First-principles data

α-cristobalite SiO<sub>2</sub>(101) slab with single (Q3) silanols at a coverage of 4.9 nm⁻², surface O atom (bonded to H and Si, and to Hf of the adsorbate; donating an H bond to O; level with the adsorbate-free surface's top heavy atom) beside the adsorbed product of the step O-HfCl3* + H2Se → O-HfCl2(SeH)* + HCl (earlier: HfCl4 binds at O-H and loses Cl as HCl), at a coverage of 0.61/nm²; r²SCAN ΔSCF on r²SCAN+rVV10 geometries (remark: its lab check passed, but had no case like this; the product may have lower forms); core-level O 1s binding energy (from the vacuum level of the adsorbate-free surface, calibrated to one measured line): 539.43 eV; core-level O 1s binding-energy shift (relative to the substrate's own line): 1.46 eV; initial-state part of the O 1s shift (relative to the substrate's own line): 1.39 eV; final-state (screening) part of the O 1s shift (relative to the substrate's own line): 0.07 eV
hydroxylated monoclinic HfO<sub>2</sub> (-111) facet with 2.3 terminal OH and 2.3 μ-OH groups per nm², surface O atom (bonded to 2 Hf, and to Hf of the adsorbate; 0.7 Å below the adsorbate-free surface's top heavy atom) beside the adsorbed product of the step O-H* + O-Hf(NEtMe)3* → (O)2Hf(NEtMe)2* + HNEtMe (earlier: Hf(NEtMe)4 binds at O-H and loses NEtMe as HNEtMe), at a coverage of 0.76/nm²; r²SCAN ΔSCF on r²SCAN+rVV10 geometries (remark: its lab check passed, but had no case like this; the product may have lower forms); core-level O 1s binding energy (from the vacuum level of the adsorbate-free surface, calibrated to one measured line): 535.10 eV; core-level O 1s binding-energy shift (relative to the substrate's own line): -0.11 eV; initial-state part of the O 1s shift (relative to the substrate's own line): -0.19 eV; final-state (screening) part of the O 1s shift (relative to the substrate's own line): 0.08 eV